Computed values

When rock-salt tin monophosphide (Fm-3m, No. 225) is calculated with PBE+D3 (remark: doubtful: it includes the strain energy of another functional's geometry), the relative total energy (I4mm phase taken as zero) is -4.97 meV per atom. We ran DFT-PBEsol on PZT 50/50 (P4mm, No. 99) and found that its relative total energy (I4mm phase taken as zero) is -7.14 meV per atom.